Computed values

Crystal & Method & Remark & Rate per path of hopping in the easiest direction (25 °C) [s⁻¹] & Rate per path of hopping in the easiest direction (100 °C) [s⁻¹] & Rate per path of hopping in the easiest direction (250 °C) [s⁻¹] & Rate per path of hopping in the easiest direction (400 °C) [s⁻¹] \\
\hline
one Cu adatom on Cu(100) with substitutional Pt at x = 0.25 in the first atomic layer & transition-state theory on r2SCAN+rVV10 & not checked against measurements; the added element's arrangement is assumed & 210 & 24000 & 5.2e+06 & 1e+08 \\
a single Ru adatom on Ru(0001) with Mn in a quarter of its top layer & transition-state theory on RPBE with PBEsol's prefactor & not checked against measurements; the added element's arrangement is assumed & 0.81 & 280 & 220000 & 9e+06 \\
isolated Mo adatom on W(110) whose top layer contains Mn at a fraction of 1/4 & transition-state theory on r2SCAN+rVV10 with PBEsol's prefactor & not checked against measurements; the added element's arrangement is assumed & 0.042 & 24 & 34000 & 1.9e+06 \\
a single Mo adatom on one layer of pseudomorphic W on Ta(110) & transition-state theory on RPBE with r2SCAN+rVV10's prefactor & not checked against measurements; the added element's arrangement is assumed & 0.0023 & 2.6 & 7800 & 670000 \\
isolated W adatom on Mo(110) whose top layer contains In at a fraction of 1/4 & transition-state theory on PBEsol with r2SCAN+rVV10's prefactor & not checked against measurements; the added element's arrangement is assumed & 1e-25 & 4.4e-18 & 2.1e-09 & 0.00014 \\